Task: estimate the DFT-HSE06 result for Na2TlSbSe3 (P213).
Answer: calculated band gap 2.0 eV